Calculations on the reaction N-AlH2(NEtMe2)* + NH3 → N-AlH(NH2)(NEtMe2)* + H2 (co-reactant's ligand exchange; following N-H* + AlH3(NEtMe2) → N-AlH2(NEtMe2)* + H2; the grafted Al is bonded to one N and two NH2 of the surface) on (NH<sub>2</sub> + H)/AlN(10-10) at a coverage of one NH<sub>2</sub> on each surface Al and one H on each surface N (0.93 nm² surface cell) with transition-state theory on r²SCAN+rVV10 (remark: this method missed its lab check on barriers; a ligand had already left the adsorbed group, unlike in the equation; the reference surface relaxed to a lower form; the starting fragment isn't quite the equation's) yield a log10 of the rate constant of crossing the barrier in s⁻¹ (from the adsorbed state, 300 °C) of 6.4 and a log10 of the rate constant of crossing the barrier in s⁻¹ (from the adsorbed state, 400 °C) of 7.2.

Calculations on chlorine loss from adsorbed SiCl<sub>3</sub>OH (SiCl<sub>3</sub>OH* → SiCl<sub>2</sub>OH* + Cl*) on the Mo/Si-terminated (110) slab of tetragonal MoSi<sub>2</sub> with r²SCAN+rVV10//rev-vdW-DF2 (remark: not checked against measurements) yield a reaction energy (each species adsorbed separately) of -0.39 eV.

With DD-PBE0 on HSE06 geometries, we obtain for K on Zn's site in wurtzite ZnO (P63mc) (charge 0, spin 1/2, about Cs symmetry, nucleus: Zn with 4 O at 1.96 to 1.99 Å, 3.34 Å from the atom with the most spin, mean of 2 alike) (remark: the isotropic part lacks core polarization) an isotropic ⁶⁷Zn hyperfine coupling a of -1.14 MHz and an axial ⁶⁷Zn hyperfine coupling b (A∥ = a + 2b) of 0.08 MHz.

With r2SCAN, we obtain for an interstitial Fe atom in cubic boron nitride (BN) (F-43m, cubic) (q = +1, 1 unpaired spin) (remark: rough, as an atom is too loosely held to be harmonic) an on-site force constant of Fe (softest direction) of 42.6 eV/Å², an on-site force constant of Fe (intermediate direction) of 49.9 eV/Å² and an on-site force constant of Fe (stiffest direction) of 53.6 eV/Å².

With harmonic transition-state theory on rev-vdW-DF2, we obtain for CH<sub>3</sub>OH* → CH<sub>3</sub>O* + H* on Ir(211) precovered with 1.6 hfac nm⁻² (1.82 nm² cell, hfac: hexafluoroacetylacetonate) (remark: this method missed its lab check on clean surfaces' barriers; any barrier to entering the layer is left out) a log10 of the reaction probability per collision from the gas (300 °C, if the layer doesn't block it) of 0.0.

Calculations on solute Ti atoms in tetragonal Ta<sub>4</sub>N<sub>5</sub> (I4/m, tetragonal) (chemical-potential range limited by precipitation of the pure elements or by vacancies forming spontaneously, without other compounds as competing phases) with RPBE on r²SCAN geometries (remark: not checked against measurements) yield an equilibrium activation energy of diffusion as an interstitial, from its most stable site (Ta-rich) of 5.47 eV and an equilibrium activation energy of diffusion as an interstitial, from its most stable site (N-rich) of 7.23 eV.

With rev-vdW-DF2, we obtain for the reaction CO* → C* + O* on Si/Ti-terminated C54-TiSi2(131) (axes a < b < c) a C-O distance in the transition state (breaking bond) of 1.93 Å, a magnitude of the transition state's imaginary frequency (rigid slab) of 492 cm-1, a net Bader charge on the adsorbate in the transition state of -2.71 e and a zero-point correction to the forward barrier of -0.06 eV.

Calculations on a Ti atom (in ClHOTi; bonded to O and Cl, and to 2 O of the surface) of the adsorbed product of the step (O)2TiCl2* + H2O → (O)2TiCl(OH)* + HCl (earlier: TiCl4 binds at O-H and loses Cl as HCl, then the grafted group loses Cl as HCl to another O-H) on hydroxylated anatase TiO2(001), with 4.7 terminal OH per nm² (coverage 0.78 per nm²) with r²SCAN ΔSCF on r²SCAN+rVV10 geometries (remark: its lab check passed, but had no case like this; the real surface's full reconstruction is left out; its calibration, in a metal, may not carry over; the product may have lower forms; less sure for a transition metal in a compound) yield a core-level Ti 2p3/2 binding energy (from the vacuum level of the adsorbate-free surface, calibrated to one measured line) of 463.04 eV.

With r2SCAN, we obtain for a Zn atom (neighbours O at 1.97, 1.98, 1.99, 2.20 and 2.33 Å; nearest metal Ga at 2.90 Å; 4.15 Å from the defect) at an O vacancy with one H 2.5 Å away (charge 0; as H on metal; the missing O was bonded to 2 Ga and 1 Zn; the metals nearest to the vacant site are Ga at 1.7 Å, Ga at 1.8 Å, Zn at 2.4 Å, Ga at 2.9 Å and Ga at 3.1 Å) in amorphous Ga-Zn oxide (Ga:Zn = 5:1) (remark: a learned potential made the glass; this form is never the stable one in HSE06) a net s spin on the atom (in its PAW sphere) of 0.002 electrons, a net p spin on the atom (in its PAW sphere) of 0.002 electrons and a net d spin on the atom (in its PAW sphere) of 0.002 electrons.

With HSE06, we obtain for a V_As–H complex near the Al<sub>2</sub>O<sub>3</sub>/cation-terminated In<sub>0.5</sub>Ga<sub>0.5</sub>As(001) interface (2.0 Å into In<sub>0.5</sub>Ga<sub>0.5</sub>As from interface 1 (cation-terminated top (001) face of In<sub>0.5</sub>Ga<sub>0.5</sub>As, in contact with Al<sub>2</sub>O<sub>3</sub>)) (remark: one site in one model) a net spin moment (charge state 0) of 0.00 μB, a length of the H atom's shortest bond, to In (charge state 0) of 1.761 Å and an intrinsic atomic orbital (IAO) charge of the H atom (charge state 0) of -0.16 e.

With r²SCAN on HSE06 geometries, we obtain for a Se–Au defect pair (Se<sub>Si</sub>–Au<sub>Si</sub>) in c-elemental silicon (charge 0, spin 1/2, about Cs symmetry, nucleus: Se with 3 Si at 2.42 Å and 1 Au at 2.76 Å, part of the defect, 2.76 Å from the atom with the most spin) (remark: sensitive to the k-mesh) a net spin on the atom (in its Voronoi cell) of 0.009 electrons.

Calculations on one triplet O2 molecule in amorphous phase of MgSiO<sub>3</sub> (at one cell's bottleneck, in a ring of 3 Mg, 2 Si and 5 O atoms, centred 1.54 Å from the nearest atom of the undisturbed glass, closest contact O to Mg 1.97 Å, at the transition state) with r²SCAN+rVV10 (remark: a learned potential made the glass; bonds of the glass change; the search can miss sites where the gas takes an electron or reacts; the gas is partly an ion, which semilocal DFT favours; a lower path may be missing) yield a Bader charge of the molecule of -0.37 e, a share of the free molecule's spin that stays on it of 0.82, a bond length in the molecule of 1.265 Å, a largest displacement of an atom of the glass of 0.97 Å and a strain energy of the glass of 1.52 eV.

With harmonic transition-state theory on rev-vdW-DF2, we obtain for the reaction Al(CH3)3* → Al(CH3)2* + CH3* on Al/Rh-terminated RhAl(110) precovered with 7.9 CH3 per nm² (1.01 nm² cell) (remark: this method missed its lab check on clean surfaces' barriers; an adsorbed state may be short-lived; the barrier may be too high, as the path starts above the reactants' lowest state) a log10 of the forward rate constant in s⁻¹ (200 °C) of -7.2, a log10 of the forward rate constant in s⁻¹ (300 °C) of -4.3 and a log10 of the forward rate constant in s⁻¹ (400 °C) of -2.3.

Calculations on one H₂O impurity, intact or dissociated to a hydroxyl pair, in a-In-Ga-O (In:Ga = 1:5) (averaged over sites lining voids, E<sub>F</sub> at E<sub>C</sub>, relative to water in the gas phase) with HSE06 (remark: a learned potential made the glass; not checked against measurements, and a related check on crystals missed; without dispersion) yield a formation energy (charge 0, as two hydroxyls) of -0.69 eV and a formation energy (charge 0, as a whole molecule) of -0.31 eV.

Calculations on the gas-phase ion-pair formation e⁻ + SiH(NMe2)3 → SiH(NMe2)2⁻ + NMe2⁺ (rearranged) + e⁻ with CCSD(T)//ωB97X-D3(BJ) (remark: not checked against measurements) yield a thermochemical threshold energy at 0 K of 8.87 eV.

With r2SCAN, we obtain for an O atom (bonded to 3 In and 1 Ga; 2.78 Å from the defect) at an O vacancy (charge 0; the missing O was bonded to 2 In, 1 Ga and 1 Zn; nearest metals In at 2.3 Å, In at 2.4 Å, Zn at 2.5 Å, Ga at 3.0 Å and Zn at 3.2 Å) in amorphous In-Ga-Zn oxide (In:Ga:Zn = 2:1:3) (remark: such values missed their lab check; a learned potential made the glass) a quadrupole coupling C_Q of ¹⁷O of 3.79 MHz and a field-gradient asymmetry η of 0.86.